Calculated properties

Formula  Symmetry  Case  Theory  Remark  Result
initially bare diamond(100), with symmetric dimers (2×1), after adsorbing 7.9 HF per nm²  -  reaction HF(g) → HF(surface, split or whole), in-plane supercell area: 1.01 nm2  rev-vdW-DF2//r2SCAN+rVV10  r2SCAN+rVV10 missed its lab check on metals; r2SCAN+rVV10's magnetism here may be an artefact  average reaction energy from zero to this coverage -3.05 eV; avg. reaction energy, initial coverage 4.0 nm⁻², final coverage as stated -3.02 eV
Ru(0001), with a quarter layer of O in hcp hollows (2×2)  -  band of the antisymmetric deformation of CH3 bonded to three Ru (the higher in wavenumber of 2 such; one mode per cell) at the reacting site after the step AlMe3 → AlMe2* + Me*, 1.0 nm² cell  rev-vdW-DF2  such values missed their lab check in r2SCAN+rVV10; the product may have lower forms  harmonic frequency ω 1378 cm-1
titanium disilicide (TiSi2)  Fddd  random distribution of Nb on the Ti sublattice, c = 2.9/100 per lattice site, or 9% relative to Ti sites only, static ions, directional average  LDA + Kubo-Greenwood on PBEsol geometries  the extrapolation to zero broadening is over 20% unsure; may be somewhat high, as the method gives the perfect crystal a resistivity too  ρ_0 6.0 μΩ·cm; ρ_res/c (c = defect concentration) 2.1 μΩ cm per % of sites
gas-phase reaction MoCl5 + SiH3OH → Mo(OSiH3)Cl4 + HCl  -  second reactant: a molecular model of a lone silanol, in its smallest model; surface modeled: silica  PW6B95-D3(BJ)//ωB97X-D3(BJ)  not checked against measurements  doublet TS enthalpy relative to isolated reactants (T = 298 K) 6.9 kJ/mol